1. a single Sn adatom at an A step (with a square microfacet) of Os(0001): transition-state theory on RPBE with r2SCAN+rVV10's prefactor (remark: the same calculation in r2SCAN+rVV10 missed its lab check on barriers) hopping rate per path along the step edge, at its foot, at 25 °C 4400 s⁻¹, hopping rate per path along the step edge, at its foot, at 100 °C 270000 s⁻¹, hopping rate per path along the step edge, at its foot, at 250 °C 2.8e+07 s⁻¹, hopping rate per path along the step edge, at its foot, at 400 °C 3.8e+08 s⁻¹
2. the reaction SiH3N(CH3)2* → SiH2N(CH3)2* + H* on Si-terminated tetragonal MoSi2(112) precovered with 8.1 CO per nm², 1.24 nm² cell: harmonic transition-state theory on optB88-vdW//rev-vdW-DF2 (remark: the same calculation in rev-vdW-DF2 missed its lab check on clean surfaces' barriers; the surface itself rearranges; the layer rearranges into a lower form than its reference; the layer has a lower arrangement that the search missed; counts from the reactant's rearranged layer; the top may be too high, as its layer is in a higher form than the reactant's; may include a further rebuilding of the surface; only an estimate, as no saddle converged; may be too fast, as any rise to the separated fragments isn't counted) log₁₀ of the forward rate constant kf (s⁻¹) at 200 °C 1.7, log₁₀ of the forward rate constant kf (s⁻¹) at 300 °C 3.5, log₁₀ of the forward rate constant kf (s⁻¹) at 400 °C 4.9
3. the second transition state in the aqueous oxidation of the Si-Ge bond of SiF3-Ge(GeH3)3 (a cluster model of SiGe) by H2O2, 3 further explicit waters, etchant at 1 mol/L, multistep oxidation; at this point: Ge-O forms, Si-Ge breaks, O-O breaks and H transfer: B3LYP-D4/C-PCM length of the Si–Ge bond to the leaving group 2.501 angstrom, magnitude of the unstable-mode frequency 461 cm⁻¹
4. wurtzite aluminium nitride (space group P63mc, no. 186), (Zn_Al–Zn_Al) defect complex, 0 charge state, spin-1, near-Cs symmetry: PBEsol on HSE06 geometries (remark: not a gapped ground state in this method; sensitive to the k-mesh) total aluminum spin population 0.05 electrons, total nitrogen spin population 1.81 electrons, total zinc spin population 0.14 electrons
5. 4H-carborundum (space group P63mc, no. 186), (Sc_Si–As_Si) defect complex, lowest-energy structure taken separately for each charge: DD-r2SCAN (remark: not checked against measurements) ε(+1/0) − Ev 0.41 eV, pressure dependence of the (+1/0) level above EV, d(ET − EV)/dP 4 meV/GPa, pressure coefficient of EC − ε(+1/0) -1 meV/GPa
6. amorphous Ga-Zn-O with Ga:Zn = 5:1, Ga atom (bonded to 5 O; 3.70 Å from the defect) at interstitial H (charge +1; as a hydroxyl; nearest metals Ga at 2.4 Å, Ga at 2.5 Å, Ga at 2.7 Å, Ga at 3.1 Å and Ga at 3.4 Å): r2SCAN (remark: not checked against measurements; a learned potential made the glass; includes a lasting rearrangement of the glass; without the cell's charged background, about 0.2 eV higher per unit of positive charge; with the core hole its sign may differ) Ga 1s XPS binding energy shift (initial-state approximation) referenced to the mean of all Ga sites in the defect-free film 0.12 eV, initial-state ΔBE(Ga 1s) vs. the same atom without the defect 0.00 eV
7. pentatitanium trisilicide (space group P63/mcm, no. 193), In impurity, element-rich limits at μi = μi(pure element) or where a vacancy formation energy reaches zero, other compounds neglected: RPBE on r2SCAN geometries (remark: the same calculation in r2SCAN missed its lab check; this route is in doubt) activation energy for Ti-vacancy-mediated diffusion at equilibrium under Ti-rich conditions, referenced to the most stable site 6.47 eV, activation energy for Ti-vacancy-mediated diffusion at equilibrium under Si-rich conditions, referenced to the most stable site 3.69 eV
8. A-type lanthanum(III) oxide, Co_La defect, atoms exchanged with reservoirs of the pure elements: HSE06 (remark: a hybrid suits this metal reservoir poorly; not checked against measurements) formation energy with the Fermi level at midgap 5.71 eV, stable charge state q at midgap EF -1 e, charge-state +4 formation energy (EF at the VB maximum) 2.69 eV, charge-state +3 formation energy (EF at the VB maximum) 3.38 eV, charge-state +1 formation energy (EF at the VB maximum) 5.25 eV, charge-state 0 formation energy (EF at the VB maximum) 6.23 eV
9. reactant complex of the gas-phase abstraction Ru(acac)3 + OH → Ru(CH3C(O)CHC(CH2)O)(acac)2 + H2O, triplet; acac: acetylacetonate: PBE0-D3(BJ)//ωB97X-D3(BJ) (remark: not checked against measurements) enthalpy at 298 K with respect to the infinitely separated reactants -46.0 kJ/mol
10. an As dangling bond (backed by two Ga) near the interface of Al2O3 on As-terminated GaAs(001), 0.7 Å into the GaAs from interface 1, the upper As-terminated (001) face of GaAs against Al2O3, total charge 0, reaction: among the atoms of As• + NH3, a step that breaks As-As, Al-N and N-H and forms As-N, As-H and Al-N: r2SCAN (remark: one path at one site in one model; not checked against measurements) energy change of the reaction (products minus reactants) 0.75 eV
11. MgO (space group Fm-3m), B on Mg's site next to Ti on Mg's site, charge -1, spin 1, about Cs symmetry, nucleus: Mg with 6 O at 1.96 to 2.14 Å, 6.64 Å from the atom with the most spin: HSE06 ²⁵Mg nuclear quadrupole coupling constant -9.33 MHz, nuclear quadrupole coupling asymmetry η 0.06, Voronoi spin population of the atom 0.004 electrons, s-projected spin magnetization within the atom's PAW sphere 0.001 electrons, site-projected net spin of p character (PAW sphere) 0.001 electrons
12. clean Mo(110) surface after addition of 14.3 S/nm², recoil ejection of S from the surface, T = 0 K, cell area A = 0.84 nm², E_recoil = 6.231 eV, outward and ⊥ surface, outermost S bound to 1 surface Mo, single trajectory: r2SCAN molecular dynamics potential energy gain after 8.89 fs 1.07 eV, potential energy gain after 19.31 fs 2.39 eV, potential energy gain after 31.59 fs 3.29 eV, potential energy gain after 45.98 fs 3.95 eV, potential energy gain after 65.74 fs 4.53 eV, potential energy gain after 92.46 fs 4.98 eV